| crystal | symmetry | system | theory | remark | result |
|---|---|---|---|---|---|
| O vacancy near the interface of orthorhombic Hf0.5Zr0.5O2(100) on amorphous SiO2 | - | 0.4 Å into orthorhombic Hf0.5Zr0.5O2 from interface 2, site bonded to 1 Hf + 1 Zr | HSE06 | one site in one model | total spin magnetisation in charge state +1 1 Bohr magnetons; shortest distance between neighboring atoms across the vacancy, Hf-Zr, charge state +1 3.44 Å; maximum on-site spin moment from Hirshfeld partitioning, on Zr, charge state +1 0.38 Bohr magnetons |
| I | Immm | r2SCAN structure, axes a < b < c | PBEsol + Boltzmann transport with a constant mean free path | the same calculation in r2SCAN missed its lab check; without dispersion, so weakly bound layers or chains may lie too far apart; the lattice has imaginary phonons at 295 K in one or more functionals; so anisotropic that a polycrystal's value can lie far from the mean; numerically unsure, as it hardly conducts in one direction | apparent carrier concentration from the magnitude of the mean Hall coefficient at 295 K 0.839 ×10²² cm⁻³ |
| vacant S site near the interface between a monolayer of MoS2 and its h-BN overlayer | - | 1.5 Å into the monolayer MoS2 from interface 1, total charge 0, reaction: the S vacancy + H2 → 2 H on its cations | RPBE + transition-state theory with a kT/h prefactor | one path at one site in one model; may include a change elsewhere in the stack; not checked against measurements | lg(k_f/s⁻¹), ZPE-corrected, at 125 °C 8.8; lg(k_f/s⁻¹), ZPE-corrected, at 400 °C 10.7; log10(k_rev/s⁻¹) with zero-point energy correction at 125 °C 1.8; log10(k_rev/s⁻¹) with zero-point energy correction at 400 °C 6.6 |
| WO3(001) (monoclinic, clean surface) | - | ordered monolayer of the thiol C12H26S (R-SH → RS* + H*, R = dodecyl, H* on a surface anion), surface density 3.69 molecules per nm², 2 in each cell | BEEF-vdW on rev-vdW-DF2 geometries | this kind of calculation missed its lab check; such changes were mostly too negative; protons moved, so the layer isn't quite the equation's product | change in work function after coating, taken as the vacuum-level step with band bending neglected -1.83 eV |
| amorphous InGaZnO_x (In/Ga/Zn molar ratio 2/2/1) | - | O atom (bonded to 3 Ga at 1.87 to 1.98 Å), pristine, quenched model 2 | LAK on r2SCAN geometries | such values missed their lab check; a learned potential made the glass | ¹⁷O quadrupolar coupling constant C_Q 5.87 MHz |
| gas-phase reaction NbCl4(NHMe) → NbCl4 + NHMe | - | - | ωB97M-V//PBE0-D3(BJ) | not checked against measurements | BDE_298 245.1 kJ/mol; Gibbs free energy of reaction at 298 K and 1 bar 193 kJ/mol; Gibbs free energy of reaction at 500 K and 1 bar 157 kJ/mol; Gibbs free energy of reaction at 700 K and 1 bar 122 kJ/mol |
| tetragonal Sc2RuIn | P4/mmm | - | LAK | not checked against measurements | ballistic conductance per unit area across the (001) plane 0.460 ×10¹⁵ S/m²; ballistic conductance per unit area across the (100) plane 0.300 ×10¹⁵ S/m²; ballistic conductance per unit area across the (110) plane 0.339 ×10¹⁵ S/m²; ballistic conductance per unit area across the (101) plane 0.370 ×10¹⁵ S/m²; ballistic conductance per unit area across the (111) plane 0.375 ×10¹⁵ S/m²; average Sharvin conductance per unit area over all plane orientations 0.402 ×10¹⁵ S/m² |
| dissociative electron attachment to gas-phase Ga(OH)3 forming OH⁻ and Ga(OH)2 | - | - | CCSD(T)//ωB97X-D3(BJ) | not checked against measurements | thermochemical threshold E_th(0 K) 2.68 eV |